Calculated properties

formula	symmetry	case	functional	remark	result
Ru substituting for Co at the coincidence interface of B20 CoSi(001) with Ti-terminated TiN(111)	-	one solute atom per 1.15 nm², matched at 6:15 surface cells, rotated by 0°, TiN strained by 1.5% and -2.4%	RPBE	not checked against measurements; an idealized interface, with no sites tried inside the TiN; the interface was relaxed in a higher electronic state	solute binding energy at the most stable site relative to a substitutional site in bulk CoSi, negative if bound -0.69 eV
alpha-cristobalite SiO2 (101) surface carrying 4.9 × 10¹⁴ single silanols/cm²	-	gain peak (mostly the antisymmetric deformation of CH3 bonded to N) in the infrared difference spectrum (after less before, reacting groups only, field normal to the surface, 20 cm-1 line width) of the step O-HfCl3* + MeNH2 → O-HfCl2(NHMe)* + HCl (earlier: HfCl4 binds at O-H and loses Cl as HCl), cell area 1.6 nm²	r²SCAN+rVV10	not checked against measurements; the product may have lower forms	ΔI_IR gained per cell (equal-height single line) 6.8 km/mol
MnSn(CO)5Cl3 crystal	-	molecular crystal, space group P21/c, Z = 8 in the primitive cell	r²SCAN-D4//rev-vdW-DF2	the same calculation in rev-vdW-DF2 missed its lab check on differences between like compounds	static-lattice sublimation energy 100.3 kJ/mol; solid-to-gas enthalpy change at 298 K 94.4 kJ/mol; DFT-D4 dispersion term in the electronic sublimation energy 54.0 kJ/mol
pristine Cu(100)	-	C atom (bonded to 3 H and N; one of 2 alike) of intact adsorbed SiMe3(NMe2), surface concentration Γ = 0.99 nm⁻²	r²SCAN ΔSCF on r²SCAN+rVV10 geometries	not checked against measurements	core-level C 1s binding-energy shift (relative to C bonded to 3 H and N in gaseous SiMe3(NMe2), after adding the adsorbate-free surface's work function) -0.82 eV; initial-state contribution to ΔE_B(C 1s), referred to the vacuum level by adding the adsorbate-free slab's work function, relative to the C site with one N and 3 H neighbors in (CH3)3SiN(CH3)2(g) 1.49 eV; screening part of the carbon 1s core-level shift measured from C with 3 H and one N as bonded neighbours in SiMe3(NMe2) vapour (aligned to the vacuum level by adding the adsorbate-free work function) -2.31 eV
gas-phase reaction Pt(OH)F5 + H2O → Pt(OH)2F4 + HF	-	-	CCSD(T)//ωB97X-D3(BJ)	the same calculation in ωB97M-V missed its lab check on activation energies; strong spin-orbit coupling is left out; its basis overbinds saddles with such heavy atoms, so the barrier is probably too low	enthalpy of the transition state at 298 K relative to the separated reactants for step 2 of 2 on the triplet pathway 21.9 kJ/mol
oxygen vacancy with incorporated hydrogen near the interface between amorphous La2O3 and the amorphous SiO2 beneath it	-	distance from interface 1 into the amorphous La2O3: 3.1 Å	TASK	one site in one model; the passivant doesn't stay bonded at the defect; includes a wider rearrangement of the stack; the same calculation in HSE06 missed its lab check	Fermi level above the amorphous La2O3 VBM at which charge states +3 and +1 have equal formation energy 2.44 eV
reaction Al(dmap)(CH3)2* → Al(CH3)2* + dmap* on Al/Cu-terminated η2-CuAl(001) (axes b < c < a)	-	dmap: 1-dimethylamino-2-propoxide	harmonic transition-state theory on rev-vdW-DF2	this method missed its lab check on barriers; the barrier may be too low, as DFT didn't follow the whole path	log10 k_fwd (s⁻¹) at 200 °C 2.4; log10 k_fwd (s⁻¹) at 300 °C 4.3; log10 k_fwd (s⁻¹) at 400 °C 5.6; log₁₀(k_−1/s⁻¹), reverse step, per site with θ = 1 for each reacting adsorbate, T = 300 °C 5.8; log10 of the reaction probability per incident gas molecule at 300 °C 0.0
pristine Rh(111)	-	Ru atom (bonded to H and 6 C, and to 3 Rh of the surface) of intact adsorbed Ru(EtCp)2, surface concentration Γ = 1.01 nm⁻²	RPBE ΔSCF on r²SCAN+rVV10 geometries	its lab check passed, but had no case like this; partly dissociated, with a bond stretched by over 18%; its calibration, in a metal, may not carry over; less sure for a transition metal in a compound	Ru 3d5/2 BE (vs. E_F, one-point calibration to experiment) 279.65 eV
dissociation of adsorbed Al(CH3)3 into adsorbed Al(CH3)2 and CH3 on the Al/Rh-terminated RhAl(110) surface already bearing 7.9 CH3 per nm²	-	surface cell area 1.01 nm²	rev-vdW-DF2	this method missed its lab check on clean surfaces' barriers; an adsorbed state may be short-lived; the barrier may be too high, as the path starts above the reactants' lowest state	activation energy from the adsorbed reactant 1.55 eV
reaction intermediate for Si–O bond cleavage by F⁻ in Si(OSiH3)(OH)2-OSiH3 (SiO2 cluster model) in aqueous solution	-	2 further explicit waters, etchant at 1 mol/L, associative path; at this point: adduct	B3LYP-D4/C-PCM	-	Si-O bond distance (bond to the leaving group) 1.746 Å; length of the new Si-F bond 1.768 Å; angle between the newly formed bond and the leaving-group bond 179 °
sapphire (alumina)	-	copper–lanthanum complex (Cu_i–La_Al), charge 0, spin 1/2, about C1 symmetry, nucleus: O with 3 Al at 1.77 to 1.87 Å and 1 La at 2.18 Å, 2.38 Å from the atom with the most spin	r²SCAN on HSE06 geometries	this charge is never the stable one; in a test radical the isotropic part was over 25% off the all-electron value	a_iso(¹⁷O) -93.4 MHz; ¹⁷O anisotropic HFCC A_aniso (A∥ = A_iso + 2A_aniso) -10.4 MHz
diamond (carbon)	-	germanium–aluminum complex (Ge_C–Al_C), charge +1, atom: Ge with 3 C at 1.82 Å and 1 Al at 2.25 Å, part of the defect	HSE06 ΔSCF on r²SCAN geometries	such values missed their lab check; one k-point can split like atoms by about 0.3 eV	Ge 2p XPS chemical shift vs. Ge on the C site (q = 0) 1.34 eV
the reaction CH2C* → CH2* + C* on Al-terminated Ni2Al3(10-11)	-	-	harmonic transition-state theory on rev-vdW-DF2	this method missed its lab check on barriers	log10 k_fwd (s⁻¹) at 200 °C -4.5; log10 k_fwd (s⁻¹) at 300 °C -1.4; log10 k_fwd (s⁻¹) at 400 °C 0.8; log₁₀(k_−1/s⁻¹), reverse step, per site with θ = 1 for each reacting adsorbate, T = 300 °C -4.9
amorphous InGaZnO4 with a low mass density of 5.53 g cm⁻³	-	O atom (bonded to 3 In; 3.17 Å from the defect) at an O vacancy with one H 2.7 Å away (charge -1; as H on metal; the missing O was bonded to 2 In and 1 Zn; the metals nearest to the vacant site are Zn at 1.7 Å, In at 1.7 Å, In at 2.3 Å, Zn at 3.2 Å and In at 3.3 Å)	DFT (r2SCAN)	such values missed their lab check; a learned potential made the glass; metals trap two of the electrons, and in HSE06 such forms are almost never as stable as charge +1	C_Q(¹⁷O) 3.91 MHz; quadrupolar asymmetry parameter η_Q 0.79
anatase TiO2 (I41/amd) doped with Cl on 1.56% of the O sites (9.1×10²⁰ cm⁻³)	-	supercell with periodic neutral dopants, lattice constants from r2SCAN for the undoped host, m site, no spin-orbit	TASK on r²SCAN geometries	not checked against measurements; another form is close in energy, and other methods may prefer it	ΔE on doping of the lowest split VBM level -0.092 eV; share of the valence-band-edge spectral weight in the lowest split level 24 %; doping shift ΔE_v of the second-lowest-energy component of the split VB edge -0.022 eV; VBM spectral weight (second split component from the bottom) 62 %
scandium trialuminide (Al3Sc)	Pm-3m, No. 221	L1₂ structure, shear on (110) along [001], all other stresses relaxed	DFT (r2SCAN)	-	shear-induced dilatation at 1.4% shear strain 0.0 %; shear-induced dilatation at 3.5% shear strain 0.1 %; shear-induced dilatation at 7% shear strain 0.6 %; shear-induced dilatation at 10.5% shear strain 1.3 %; shear-induced dilatation at 14% shear strain 2.3 %; shear-induced dilatation at 17.5% shear strain 3.6 %
amorphous In-Ga-Zn oxide (In:Ga:Zn = 4:2:3)	-	In atom (bonded to 5 O; to 6 O without the defect; 2.52 Å from the defect) at an O vacancy holding two H (charge 0; as two H on metals; the missing O was bonded to 1 In, 1 Ga and 2 Zn; nearest metals Ga at 1.6 Å, Zn at 1.9 Å, In at 2.5 Å, Zn at 2.7 Å and Zn at 3.4 Å)	HSE06 on r²SCAN geometries	such values missed their lab check, which had only other elements; a learned potential made the glass; the sign means little, as η is near 1	¹¹⁵In C_Q -269 MHz
zincblende gallium arsenide	F-43m, No. 216	silicon–silicon complex (Si_As–Si_As), charge -1, spin 1/2, about C2v symmetry, nucleus: As with 4 Ga at 2.45 to 2.49 Å, 4.01 Å from the atom with the most spin, mean of 2 alike	hybrid DFT (HSE06)	probably depends on the cell's size; the isotropic part lacks core polarization; in a test radical the isotropic part was over 25% off the all-electron value	principal HFCC A(⁷⁵As), smallest in magnitude -0.36 MHz; ⁷⁵As hyperfine principal component A_2 (ordered by magnitude) 0.72 MHz; ⁷⁵As principal hyperfine coupling constant of largest magnitude 59.1 MHz
indium interstitial in amorphous Ta39Al14N47	-	relaxed from the largest voids, site-averaged	RPBE on r²SCAN geometries	the same calculation in r2SCAN missed its lab check; a learned potential made the glass; other atoms move most in some hops; single hops understate the barrier to diffusion	lowest single-hop migration barrier 1.71 eV; saddle-point energy of the lowest-barrier hop relative to bulk In 4.63 eV
a-In–Ga–Zn–O with cation ratio In:Ga:Zn = 5:1:6	-	O atom (bonded to 3 In at 2.05 to 2.08 Å), pristine structure from quench run 5	LAK on r²SCAN geometries	such values missed their lab check; a learned potential made the glass	C_Q(¹⁷O) 4.83 MHz
SiH3Cl* → SiH2Cl* + H* on Si-terminated RhSi(011) (MnP type, b < a < c) with 10.1 F nm⁻² preadsorbed	-	surface cell area 1.58 nm²	harmonic transition-state theory on r²SCAN+rVV10//rev-vdW-DF2	the same calculation in rev-vdW-DF2 missed its lab check on clean surfaces' barriers; the surface itself rearranges; the layer rearranges into a lower form than its reference; an adsorbed state may be short-lived; the layer has a lower arrangement that the search missed; the saddle has no imaginary mode on a rigid slab; counts from the reactant's rearranged layer; may include a further rebuilding of the surface; the saddle is mainly another motion than the bond's breaking	log10 k_fwd (s⁻¹) at 200 °C 11.1; log10 k_fwd (s⁻¹) at 300 °C 11.2; log10 k_fwd (s⁻¹) at 400 °C 11.3
anatase-structured TiO2–GeO2 ordered as a (100) superlattice	-	3 and 1 cation planes in turn, stress-free, space group Pmma	DFT-PBEsol	not checked against measurements	ω_min of the optical phonons at Γ (48-atom cell, nonanalytic term excluded) 71 cm^-1; frequency of the highest zone-center optical mode (48 atoms per cell, no LO/TO splitting) 813 cm^-1
AuAl2	Fm-3m	W migration by the vacancy mechanism, on Al's site, paired with a vacancy of Al	DFT (r2SCAN)	not checked against measurements	solute–vacancy binding enthalpy at 0 K (positive when the pair is bound) 0.88 eV
amorphous InGaO_x (In/Ga = 1/1)	-	O atom (bonded to 1 In and 2 Ga; 3.86 Å from the defect) at an O vacancy with one H 3.2 Å away (charge -1; as H on metal; the missing O was bonded to 1 In and 2 Ga; the metals nearest to the vacant site are In at 1.7 Å, Ga at 1.7 Å, Ga at 2.2 Å, Ga at 2.6 Å and Ga at 3.5 Å)	LAK on r²SCAN geometries	such values missed their lab check; a learned potential made the glass; metals trap two of the electrons, and in HSE06 such forms are almost never as stable as charge +1; includes a lasting rearrangement of the glass	C_Q(¹⁷O) 2.94 MHz
gaseous RhF3	-	name: rhodium trifluoride	r²SCAN-D4//ωB97X-D3(BJ)	not checked against measurements; this method's vertical and adiabatic electronic energies are in an impossible order, so at least one is poor	VIE 11.15 eV
monoclinic ZrO2	P21/c	Ga on Zr's site next to La on Zr's site, charge -1, spin 1/2, about C1 symmetry, nucleus: O with 3 Zr at 2.06 to 2.14 Å, 2.71 Å from the atom with the most spin	hybrid DFT (HSE06)	this charge is never the stable one	net p-electron spin within the atom's projector augmented-wave sphere 0.016 electrons
a-In–Ga–Zn–O with cation ratio In:Ga:Zn = 1:2:1	-	O atom (bonded to 2 In, 1 Ga and 1 Zn; 2.73 Å from the defect) at an O vacancy (charge 0; the missing O was bonded to 1 In and 2 Ga; nearest metals Ga at 1.5 Å, Ga at 1.6 Å, In at 2.3 Å, Zn at 2.9 Å and Zn at 2.9 Å)	DFT (r2SCAN)	not checked against measurements; a learned potential made the glass; with the core hole its sign may differ	initial-state O 1s binding energy relative to the average for oxygen in the defect-free film -0.15 eV; initial-state contribution to the O 1s binding energy shift, referenced to the same atom with no defect present 0.09 eV
MgZnO2:Sn (space group Pmc2₁) with Sn substituting 6.25% of Zn, [Sn_Zn] = 1.3×10²¹ cm⁻³	-	ordered alloy, periodic dopants in charge state q = 0, undoped lattice parameters from r2SCAN, w/o SOC	LAK on r²SCAN geometries	not checked against measurements	ΔE on doping of the lowest split VBM level -0.249 eV; share of the valence-band-edge spectral weight in the lowest split level 7 %; doping shift ΔE_v of the second-lowest-energy component of the split VB edge 0.010 eV; VBM spectral weight (second split component from the bottom) 77 %
rocksalt CaO with 4 Ca replaced by Ba in a supercell of 16 formula units	-	space group P1, single quasi-random configuration, relaxed stress-free cell, referred to pseudocubic axes a ≤ b ≤ c	PBEsol on r²SCAN+rVV10 geometries	not checked against measurements	⟨Z*_aa⟩ of Ba 2.92 e; mean barium dynamical effective charge along the b axis 2.70 e; Born effective charge along c averaged over all Ba ions 2.66 e; ⟨Z*_aa⟩ of Ca 2.36 e; mean calcium dynamical effective charge along the b axis 2.37 e; Born effective charge along c averaged over all Ca ions 2.37 e
gas-phase reaction Hf(CH3O)3Cp + SiH3NHSiH3 → Hf(N(SiH3)2)(CH3O)3 + CpH	-	second reactant: a molecular model of an imide bridge; surface modeled: silicon nitride	transition-state theory with Eckart tunneling on ωB97M-V//ωB97X-D3(BJ)	not checked against measurements	base-10 logarithm of the high-pressure-limit probability of reaction per collision at 100 °C -20.4; base-10 logarithm of the high-pressure-limit probability of reaction per collision at 200 °C -17.5; base-10 logarithm of the high-pressure-limit probability of reaction per collision at 300 °C -15.6; base-10 logarithm of the high-pressure-limit probability of reaction per collision at 400 °C -14.2
In vacancy near the heterointerface of In0.5Ga0.5As grown pseudomorphically on InP(001)	-	in In0.5Ga0.5As, 2.2 Å from interface 1, bonded to 4 As atoms	hybrid DFT (HSE06)	one site in one model; one charge is only metastable; the defect moves or rebonds away from this site; this method missed its lab check; includes rebonding	ΔQ (+3/+1) 32.1 amu^½ Å
wurtzite gallium nitride	-	substitutional rhenium on the gallium site, charge +1, spin 1/2, about Cs symmetry, nucleus: Ga with 4 N at 1.93 to 1.98 Å, 3.28 Å from the atom with the most spin, mean of 2 alike	PBEsol on HSE06 geometries	the isotropic part lacks core polarization	A_iso(⁶⁹Ga) 69.1 MHz; ⁶⁹Ga anisotropic hyperfine parameter b (A∥ = a + 2b) 3.91 MHz